Calculated properties

calcite-type AlBO₃ (10-14) surface | band alignment in G0W0 (on r2SCAN's bands) | ionisation energy by G0W0 10.26 eV | electron affinity by G0W0 at the most stable face 0.81 eV
TiS3 (P21/m), (001) surface | band alignment in G0W0 (on r2SCAN's bands) | ionisation energy by G0W0 6.13 eV | electron affinity by G0W0 5.02 eV | barrier for holes from InP by G0W0 at the most stable face 0.14 eV | limiting barrier from InP by G0W0 -0.48 eV | barrier for electrons from InP by G0W0 at the most stable face -0.48 eV
InSrBaSbO₆ (100) surface (#216) | band alignment in G0W0 (on r2SCAN's bands) (remark: from the mean of two faces 1.2 eV apart; the crystal distorts in a learned potential) | ionisation energy by G0W0 6.47 eV | electron affinity by G0W0 at the most stable face 2.91 eV
SrCaPb (Pnma), (010) surface, atoms: as cut, against: Si | band alignment in G0W0 (on r2SCAN's bands) | ionisation energy by G0W0 3.87 eV | electron affinity by G0W0 3.15 eV | barrier for electrons from silicon by G0W0 1.47 eV | barrier for holes from silicon by G0W0 -2.06 eV | limiting barrier from silicon by G0W0 -2.06 eV
AlSe (R-3m), (0001) surface | band alignment in G0W0 (on r2SCAN's bands) | ionisation energy by G0W0 6.29 eV | electron affinity by G0W0 3.99 eV | barrier for holes from GaAs by G0W0 at the most stable face 0.56 eV | limiting barrier from GaAs by G0W0 0.17 eV | barrier for electrons from GaAs by G0W0 at the most stable face 0.17 eV
La2Ti3O9 (C2/m), (31-1) surface | band alignment in G0W0 (on r2SCAN's bands) (remark: from the mean of two faces 1.8 eV apart; a learned potential puts a cut that couldn't be used 0.09 J/m² lower; the crystal distorts in a learned potential) | ionisation energy by G0W0 6.50 eV | electron affinity by G0W0 2.71 eV | barrier for holes from rutile TiO2 by G0W0 -1.68 eV | limiting barrier from rutile TiO2 by G0W0 -1.68 eV | barrier for electrons from rutile TiO2 by G0W0 at the most stable face 2.08 eV
AlScO₃ perovskite (121) surface (#62) | band alignment in G0W0 (on r2SCAN's bands) (remark: about 0.5 eV less on a face of like energy) | ionisation energy by G0W0 9.02 eV | electron affinity by G0W0 at the most stable face 1.31 eV
CaSiO₃ (10-2) surface (#14) | G0W0 from r2SCAN, with the vacuum from r2SCAN | ionisation energy by G0W0 8.30 eV | electron affinity by G0W0 0.21 eV